Q: What does ωB97M-V//r²SCAN+rVV10 give for ZrCp(NMe2)3 adsorbed on α-cristobalite SiO2(101) with 4.9 F per nm² (coverage 0.61 per nm², reacted: split into ZrC9H17N2F (with F from the surface, unbound) and C2H6N (on Si), 1 Zr-N bond opened) (remark: not checked against measurements; other products may be lower)?
A: The energy change on reactive adsorption of the gas-phase molecule (negative if exothermic) is -1.51 eV.

Task: estimate the RPBE result for PH3* on clean W2N(001) (tetragonal, β-Mo2N prototype) (coverage 0.68 per nm², reacted: split into P (on W) and 3 × H (on W), 3 P-H bonds opened) (remark: the same calculation in r2SCAN+rVV10 missed its lab check; the surface is metastable, as it has a lower form; other products may be lower).
Answer: energy change on reactive adsorption of the gas-phase molecule (negative if exothermic) -2.83 eV

Task: estimate the r²SCAN+rVV10 result for SiH2(NHtBu)2 adsorbed on bare Ti(0001) (coverage 0.64 per nm², reacted: split into SiC8H21N2 (on Ti) and H (on Ti), 1 Si-H bond opened) (remark: this method missed its lab check; the slab's magnetism is unchecked; the slab's magnetism is probably much exaggerated; other products may be lower).
Answer: energy change on reactive adsorption of the gas-phase molecule (negative if exothermic) -3.72 eV

Task: estimate the ωB97M-V//r²SCAN+rVV10 result for InMe3 adsorbed on bare amorphous Al2O3 (coverage 0.90 per nm², reacted: split into InC2H6 (on O) and CH3 (on Al), 1 In-C bond opened) (remark: not checked against measurements; one small patch, and a learned potential made the glass; other products may be lower).
Answer: energy change on reactive adsorption of the gas-phase molecule (negative if exothermic) -2.31 eV

Task: estimate the RPBE-D3//r²SCAN+rVV10 result for MoF6 on aminated m-HfO2(001) with 3.8 nm⁻² of bridging NH2 and 3.8 nm⁻² of bridging OH (coverage 0.95 per nm², reacted: split into MoF5 (on O) and F (on Hf), 1 Mo-F bond opened) (remark: not checked against measurements; the surface is metastable, as it has a lower form; other products may be lower).
Answer: energy change on reactive adsorption of the gas-phase molecule (negative if exothermic) -2.35 eV

Task: estimate the rev-vdW-DF2//r²SCAN+rVV10 result for SiHMe3 adsorbed on hydroxylated wurtzite ZnO(0001), with 5.6 bridging OH per nm² (coverage 0.92 per nm², reacted: split into SiC3H9 (on O) and H (on Zn), 1 Si-H bond opened) (remark: not checked against measurements; the slab has an unscreened polarization field; other products may be lower).
Answer: energy change on reactive adsorption of the gas-phase molecule (negative if exothermic) -1.49 eV

Q: What does ωB97M-V//r²SCAN+rVV10 give for CF2 on GaN(0001) with one in four top Ga atoms left bare and the other three H-capped (coverage 0.95 per nm², reacted: CHF2 (with H from the surface, on Ga)) (remark: not checked against measurements; the slab has an unscreened polarization field; other products may be lower)?
A: The energy change on reactive adsorption of the gas-phase molecule (negative if exothermic) is -2.68 eV.

Task: estimate the rev-vdW-DF2//r²SCAN+rVV10 result for SiHMe3 adsorbed on bare rutile SnO2(110) (coverage 0.78 per nm², reacted: split into SiC2H6 (on O) and CH4 (unbound), 1 Si-H and 1 Si-C bonds opened and 1 C-H bond formed) (remark: not checked against measurements; electrons probably enter the slab's conduction band, so it's sensitive to the cell and method; depends on the slab's thickness; other products may be lower).
Answer: energy change on reactive adsorption of the gas-phase molecule (negative if exothermic) -3.80 eV